{"compound": "rock-salt strontium oxide", "method": "a calculation of effective masses (r²SCAN on HSE06's structure, without spin-orbit coupling)", "density-of-states mass of the electrons [mₑ]": 1.20, "density-of-states mass of the holes [mₑ]": 4.87, "mean hole mass [mₑ]": 1.40, "electrons' least distance to the next band, among the states near their edge [eV]": 4.42, "electron mass in the lightest direction [mₑ]": 0.52, "electron mass in the heaviest direction [mₑ]": 0.52, "experiment": "electron mass 0.77 m_e (polaron, Hall mobility)"}
{"compound": "Mg10ZnO10(OH)F", "space_group": "R-3m, No. 166", "method": "r²SCAN+rVV10", "density-of-states mass of the electrons [mₑ]": 0.45, "density-of-states mass of the holes [mₑ]": 2.46, "electrons' least distance to the next band, among the states near their edge [eV]": 1.16, "electron mass in the lightest direction [mₑ]": 0.40, "distance from the electrons' edge to the other spin's [eV]": 0.00, "electrons' distance to the next band at their edge [eV]": 1.17}